Simulation summary

Calculations on tetragonal HfTa₂Mn₃ (110) in P4/mmm (8.6 Å thin film) with HSE06 yield an E_vac − E_F of 4.56 eV.